Within LDA, SnCdTeSe (space group P4/mmm, no. 123) (at 2 GPa) is found to have a theoretical electronic band gap of 0.0 eV.
lanthanum disilicate (space group C2/m, no. 12) (at 10 GPa) was studied in evGW0@r2SCAN, where its theoretical electronic band gap equals 7.2 eV.
Ti₄O₅ (space group I4/m, no. 87) (+2% biaxial strain in the (100) plane, other dimensions held) was studied in HSE06, where its theoretical electronic band gap equals 0.0 eV.
LaAu₂CdGa₂ (space group P-3m1, no. 164) (+3% uniaxial strain along [0001], other dimensions held) was studied in mBEEF, where its theoretical electronic band gap equals 0.0 eV.
ZrTiMoPd (space group P4mm, no. 99) was studied in HSE06, where its theoretical electronic band gap equals 0.0 eV.
Within HSE06, sodium selenide (space group Cmcm, no. 63) (on the lattice of Ag2Se) is found to have a theoretical electronic band gap of 2.7 eV.
Measurements on PbO2 (β, P42/mnm) find an optical gap of 1.7 eV. Within vdW-DF-cx, scrutinyite (lead(IV) oxide) is found to have a theoretical electronic band gap of 0.0 eV.
GaAlPSb (space group Pmc21) (on the lattice of GaAlAsSb) was studied in N12-SX, where its theoretical electronic band gap equals 0.9 eV.
KBiSn₂O₆ (space group R3, no. 146) was studied in PBEsol, where its theoretical electronic band gap equals 1.9 eV.
Sc2AsPO6 (space group R3m) was studied in DD-RSH-CAM, where its theoretical electronic band gap equals 6.3 eV.
Hf₃SeTe₅ (space group P3m1, no. 156) was studied in LDA, where its theoretical electronic band gap equals 0.0 eV.
In2GaAlO6 (space group Cm) (+0.5% biaxial strain in the (010) plane) was studied in r²SCAN, where its theoretical electronic band gap equals 2.4 eV.